Computed values

gaseous AlC19H38N3O in the saturated vapor over solid Al2(C17H32N3)2(OMe)2(Me)2 (C17H32N3 has SMILES CCN(CC)C(=NC1CCCCC1)[N-]C1CCCCC1), molecular solid, C2/c, 2 f.u. per primitive cell by PBE0-D4//rev-vdW-DF2 (remark: the same calculation in rev-vdW-DF2 missed its lab check on differences between like compounds; melting and decomposition are ignored; this method overstates metal-organics' vapor pressures, on average over tenfold) => mole fraction in the saturated vapor at a total pressure of 1 Torr 0.70
gaseous CuC9H19N2O in the saturated vapor over solid Cu2(C9H19N2O)2 (C9H19N2O has SMILES CCOC(=NC(C)C)[N-]C(C)C), molecular solid, P21/c, 2 f.u. per primitive cell by r2SCAN+rVV10//rev-vdW-DF2 (remark: the same calculation in rev-vdW-DF2 missed its lab check on differences between like compounds; melting and decomposition are ignored; a very soft mode may overstate the entropy and pressure) => mole fraction in the saturated vapor at a total pressure of 1 Torr 3.9e-22